DFT results

Sc3Ru2Au intermetallic (P4/mmm)
functional: r²SCAN
near-Fermi-level density of states (DOS, window half-width ≈ 0.4 eV): 0.398 states/eV per atom

W2Co3Al intermetallic (Cmmm), -1.2% biaxial strain in the (001) plane
functional: r²SCAN
remark: without LO-TO splitting
highest phonon wavenumber at q = 0 (without LO–TO splitting): 454 cm⁻¹

Ba2YAgO4 (barium yttrium silver oxide) (P4/mmm)
functional: mBJ
electron effective mass m*: 1.29 m0

LaGaSi (lanthanum gallium silicide) (C2/m)
functional: r²SCAN+D4+SOC
volume per atom: 22.1 Å³/atom

CuGa2AsSeS (C222_1)
functional: GGA-PBEsol
G_Hill: 35.75 GPa
Young's modulus (Voigt–Reuss–Hill average): 92.41 GPa
highest Γ-point phonon frequency of the simulation cell: 332.1 cm⁻¹
energy relative to the composition-weighted average of CuGa2AsSe2 and CuGa2AsS2 in their I-4m2 forms: -0.883 meV/atom
Poisson's ratio (Hill): 0.292
speed of sound (longitudinal, polycrystalline): 4.851 km/s

BaZnIn3 (I-4m2)
functional: WC
near-Fermi-level density of states (DOS, window half-width ≈ 0.2 eV): 0.362 states/eV per atom

Ta5NbCd3Ag intermetallic (Amm2)
functional: GGA-PBEsol
bulk modulus B0: 139 GPa

Y3AsBi2 (P-3m1), on the lattice of Y3PBi2
functional: r²SCAN
remark: without LO-TO splitting
highest phonon wavenumber at q = 0 (without LO–TO splitting): 192 cm⁻¹

Ag2CdSiSSe3 (Cm)
functional: HSE
calculated smallest valence-to-conduction band gap at the same k-point: 1.598 eV

Sc2In2Y3N7 (R3m)
functional: r²SCAN
hole effective mass mh* harmonically averaged over directions: 0.627 m0

indium phosphide (InP) (Cmc2_1)
functional: r²SCAN
calculated VBM–CBM gap: 1.10 eV
lab value: InP (phase not stated): band gap 1.42 eV (direct, extrapolated to 0 K (Varshni fit))

Ca6Se3TeS2 (C2/m)
functional: GGA-PBEsol
one-third of the trace of the high-frequency dielectric tensor: 5.851
long-wavelength refractive index n∞ averaged over polarisation directions: 2.419

LaAgTe (lanthanum silver telluride) (P4/nmm)
functional: PET-OMat-S (machine-learned potential)
bulk modulus B0: 53 GPa

KNaAu2Te2 (potassium sodium gold telluride) (Amm2)
functional: HSE
calculated VBM–CBM gap: 2.29 eV

InGaSbN (P4/nmm)
functional: HISS
calculated VBM–CBM gap: 0.00 eV

TaVTi4Ga2 intermetallic (I4/mmm)
functional: v2-sregTM
near-Fermi-level density of states (DOS, window half-width ≈ 0.2 eV): 1.153 states/eV per atom
spin polarization near EF: -14.05 %
maximum local spin moment: 1.300 μ_B

Rb2K3AuO2Te (Pmm2), on the lattice of Rb2K3AgO2Te
functional: r²SCAN
lowest q = 0 optical phonon frequency ν_opt (minus sign if imaginary): 49.75 cm⁻¹
one-third of the trace of the high-frequency dielectric tensor: 3.169
long-wavelength refractive index n∞ averaged over polarisation directions: 1.780

MoPt intermetallic (Pmma), +1% uniaxial strain along [001]
functional: PET-MAD-S 1.6 (machine-learned potential)
volume per atom: 15.2 Å³/atom

GdCuO2 (P63/mmc), -2% biaxial strain in the (0001) plane
functional: MACE-MPA-0 (machine-learned potential)
remark: without LO-TO splitting
highest phonon wavenumber at q = 0 (without LO–TO splitting): 697 cm⁻¹

NbRu3RhAl3 (Amm2)
functional: rSCAN
remark: doubtful: it includes the strain energy of another functional's geometry
formation energy per atom: -0.80 eV per atom

Mg3Zr2TiN6 (magnesium zirconium titanium nitride) (C2/m)
functional: MACE-MPA-0 (machine-learned potential)
volume per atom: 11.1 Å³/atom

Cs2Sb2STe2Se (P1)
functional: GGA-PBEsol
isotropic aggregate VS: 0.935 km/s
Debye temperature ΘD from the average sound velocity: 90.70 K

Ca3In2Sn intermetallic (Cmmm)
functional: PET-MAD-S 1.6 (machine-learned potential)
volume per atom: 28.2 Å³/atom

Sc3Pd2Ni intermetallic (P4/mmm), -2% uniaxial strain along [110]
functional: r²SCAN
remark: doubtful
E(ε) − E(0): 2.226 meV/atom